{"compound": "Ca1 H1 O4 Si1 V1", "space_group": "C2/c", "method": "r2SCAN+U", "maximum atomic magnetic moment μ_max [μB]": 1.38, "magnetisation μ0M [T]": 0.00, "energetic preference for ferromagnetism over the lowest-lying alternative ordering [meV per magnetic atom]": -19}
{"compound": "C2 Cr1 Ga1 Mn1 Nb1", "space_group": "P-6m2", "method": "DFT-PBEsol", "maximum atomic magnetic moment μ_max [μB]": 1.32, "magnetisation μ0M [T]": 0.00, "absolute spin polarisation at the Fermi level [%]": 0.00, "energetic preference for ferromagnetism over the lowest-lying alternative ordering [meV per magnetic atom]": -19}
{"compound": "In2WO3 (indium tungsten oxide)", "space_group": "Pmmm", "method": "DFT-r2SCAN", "maximum atomic magnetic moment μ_max [μB]": 0.32, "magnetisation μ0M [T]": 0.00, "absolute spin polarisation at the Fermi level [%]": 0.00, "energetic preference for ferromagnetism over the lowest-lying alternative ordering [meV per magnetic atom]": -12}
{"compound": "La3Co2C3 (lanthanum cobalt carbide)", "space_group": "P1", "method": "DFT-r2SCAN", "remark": "the magnetic order is undecided", "maximum atomic magnetic moment μ_max [μB]": 0.61, "magnetisation μ0M [T]": 0.06, "absolute spin polarisation at the Fermi level [%]": 11, "energetic preference for ferromagnetism over the lowest-lying alternative ordering [meV per magnetic atom]": 4}
{"compound": "BaVC", "space_group": "P2/c", "method": "DFT-r2SCAN", "remark": "the magnetic order is undecided", "maximum atomic magnetic moment μ_max [μB]": 0.06, "magnetisation μ0M [T]": 0.00, "absolute spin polarisation at the Fermi level [%]": 1}
{"compound": "Co2ZrSi Heusler alloy", "method": "DFT-r2SCAN", "maximum atomic magnetic moment μ_max [μB]": 1.20, "magnetisation μ0M [T]": 0.44, "absolute spin polarisation at the Fermi level [%]": 100, "energetic preference for ferromagnetism over the lowest-lying alternative ordering [meV per magnetic atom]": 145}
{"compound": "MnRhO2(SeO3)", "space_group": "P212121", "method": "r2SCAN+U+rVV10", "remark": "the magnetic order is undecided", "maximum atomic magnetic moment μ_max [μB]": 3.38, "magnetisation μ0M [T]": 0.52, "energetic preference for ferromagnetism over the lowest-lying alternative ordering [meV per magnetic atom]": 0.0}
{"compound": "CuCoF3 (copper cobalt fluoride)", "space_group": "Pmma", "method": "r2SCAN+U", "maximum atomic magnetic moment μ_max [μB]": 2.59, "magnetisation μ0M [T]": 0.00, "energetic preference for ferromagnetism over the lowest-lying alternative ordering [meV per magnetic atom]": -20}
{"compound": "BaFe6O10", "space_group": "Fm-3", "method": "r2SCAN+U", "maximum atomic magnetic moment μ_max [μB]": 3.62, "magnetisation μ0M [T]": 0.00, "energetic preference for ferromagnetism over the lowest-lying alternative ordering [meV per magnetic atom]": -295.4}
{"compound": "Cr2InSi (chromium indium silicide)", "space_group": "P-1", "method": "DFT-r2SCAN", "maximum atomic magnetic moment μ_max [μB]": 3.14, "magnetisation μ0M [T]": 0.00, "absolute spin polarisation at the Fermi level [%]": 0.00, "energetic preference for ferromagnetism over the lowest-lying alternative ordering [meV per magnetic atom]": -242}
{"compound": "BaCrS2 (barium chromium sulfide)", "space_group": "P4/nmm", "method": "DFT-r2SCAN", "remark": "the magnetic order is undecided", "maximum atomic magnetic moment μ_max [μB]": 3.31, "magnetisation μ0M [T]": 0.00, "energetic preference for ferromagnetism over the lowest-lying alternative ordering [meV per magnetic atom]": -4}
{"compound": "CoRhBi2", "space_group": "P-3m1", "method": "r2SCAN+rVV10", "maximum atomic magnetic moment μ_max [μB]": 1.64, "magnetisation μ0M [T]": 0.24, "absolute spin polarisation at the Fermi level [%]": 16, "energetic preference for ferromagnetism over the lowest-lying alternative ordering [meV per magnetic atom]": 4}
{"compound": "Sc-Re compound Sc2Re", "space_group": "C2/m", "method": "DFT-r2SCAN", "remark": "the magnetic order is undecided", "maximum atomic magnetic moment μ_max [μB]": 0.29, "magnetisation μ0M [T]": 0.03, "absolute spin polarisation at the Fermi level [%]": 2, "energetic preference for ferromagnetism over the lowest-lying alternative ordering [meV per magnetic atom]": 0.0}
{"compound": "ZnMn3S4", "space_group": "Pmn21", "method": "DFT-r2SCAN", "maximum atomic magnetic moment μ_max [μB]": 4.15, "magnetisation μ0M [T]": 0.00, "energetic preference for ferromagnetism over the lowest-lying alternative ordering [meV per magnetic atom]": -131}
{"compound": "Th-Mn-Al compound ThMn2Al3", "space_group": "P6/mmm", "method": "DFT-r2SCAN", "maximum atomic magnetic moment μ_max [μB]": 3.43, "magnetisation μ0M [T]": 0.72, "absolute spin polarisation at the Fermi level [%]": 47, "energetic preference for ferromagnetism over the lowest-lying alternative ordering [meV per magnetic atom]": 69}
{"compound": "Cu2ZnO3 (copper zinc oxide)", "space_group": "I-4m2", "method": "r2SCAN+U", "maximum atomic magnetic moment μ_max [μB]": 0.64, "magnetisation μ0M [T]": 0.00, "energetic preference for ferromagnetism over the lowest-lying alternative ordering [meV per magnetic atom]": -21}